{"formula": "Mg3SnS4", "sg": "P4/mmm", "case": "+3.6% shear strain between [100] and [001]", "xc": "r2SCAN", "mean nearest-neighbor separation [angstrom]": 2.589, "minimum first-shell distance around S [angstrom]": 2.530, "largest S–ligand distance in the first coordination shell [angstrom]": 2.816}